formula & space group & method & magnetic moment per atom [μB/atom] \\
\hline
CoPtRhV & Pmmm, orthorhombic & DFT-LDA & 0.00 \\